compound	symmetry	theory	remark	ΔH_f [eV/atom]	measured
monoclinic MoSeTe₃W	#6	LDA	doubtful: it includes the strain energy of another functional's geometry	-0.27	-
trigonal AuCo₃Sn₂	#164	MACE-MPA-0 (machine-learned potential)	-	0.08	-
tetragonal Ag₄LaO₄Y₃	#107	r²SCAN	-	-2.21	-
orthorhombic Mo₃Ta₃W₂	#71	r²SCAN+SOC	doubtful: it includes the strain energy of another functional's geometry	-0.18	-
monoclinic MoO₄Sr	#14	r²SCAN+rVV10	-	-2.75	MoO4Sr (I41/a): formation enthalpy = -370 kcal/mol, or -2.67 eV/atom (298 K)
Ag4CdGe2S7	Cc	AM05	doubtful: it includes the strain energy of another functional's geometry	-0.24	-
orthorhombic AlInScTe₄	#74	GGA-PBEsol	-	-0.57	-
TeP2O6Cl2	P-3	rev-vdW-DF2	-	-1.63	-